Computed values

| Compound | Space group | Case | Theory | Remark | Calculated energy gap [eV] | measured |
|---|---|---|---|---|---|---|
| Sc4Nb4SnGe3 | #107 | - | rev-vdW-DF2 | - | 0.00 | - |
| Ti3Nb3Ir2 | R32 | - | PBEsol | - | 0.00 | - |
| CsKSn2O3 | #5 | on the lattice of CsKPb2O3 | RS-DDH | - | 2.83 | - |
| Li3ReO4 | #121 | at 5 GPa | LDA | - | 0.51 | - |
| Ti2MoAlN2 | Imm2 | at 16 GPa | MS0 | - | 0.00 | - |
| SrCaSb | #139 | at 2 GPa | WC | - | 0.00 | - |
| Ag3Ga | #221 | - | HSE12 | - | 0.00 | - |
| AuAl | P213 | on the lattice of PtAl | PBEsol | - | 0.00 | unstrained AuAl (phase not stated): band gap 0 eV (metallic, no gap) |
| BaCa4Cd | P4/mmm | +3% biaxial strain in the (001) plane, other dimensions held | PBEsol | - | 0.00 | - |
| IrN2 | P21/c | -2.4% biaxial strain in the (010) plane | PBEsol | - | 0.57 | - |
| W4STe7 | P3m1 | - | HISS+SOC | doubtful: the gap is so narrow that the bands may be crossed or inverted | 0.06 | - |
| Ga5AlN4Sb2 | Pmm2 | - | LDA | - | 0.00 | - |